First-principles data

| formula | method | formation enthalpy [eV per atom] |
|---|---|---|
| laurionite-type lead bromide hydroxide | DFT-r2SCAN | -1.18 |